Calculated properties

Compound, Space group, Theory, Remark, Result
ordered RbMgAs0.5Sb0.5, P4mm, PBEsol, -, hole effective mass (harmonic mean over directions) 0.508 m0; modulus of rigidity (Hill average) 15.62 GPa; VRH-averaged elastic modulus E 38.38 GPa; elastic constant C11 57.56 GPa; elastic constant C12 7.82 GPa
Ga5P3As2, R3m, r²SCAN, -, hole effective mass (harmonic mean over directions) 0.190 m0
ZnTlInSnP4, I-4, PBEsol+D3(BJ), -, hole effective mass (harmonic mean over directions) 0.090 m0
MgZrIrIn, F-43m, r²SCAN, -, hole effective mass (harmonic mean over directions) 0.544 m0; modulus of rigidity (Hill average) 54.64 GPa; VRH-averaged elastic modulus E 145.2 GPa; elastic constant C11 171.4 GPa; elastic constant C12 125.8 GPa
Y2S2Se, Immm, r²SCAN, -, hole effective mass (harmonic mean over directions) 0.706 m0; modulus of rigidity (Hill average) 28.11 GPa; VRH-averaged elastic modulus E 72.08 GPa; ν (Hill average) 0.282; polycrystalline P-wave velocity 4.900 km s⁻¹
ZrSi3C4, R3m, GFN1-xTB (tight binding), doubtful, hole effective mass (harmonic mean over directions) 1.408 m0
ordered Hg0.25Zn0.75Se0.25Te0.75, R3m, r²SCAN, doubtful: the gap is so narrow that the bands may be inverted, hole effective mass (harmonic mean over directions) 0.144 m0
K2SrOsO6, Fm-3m, r²SCAN, doubtful, hole effective mass (harmonic mean over directions) 2.810 m0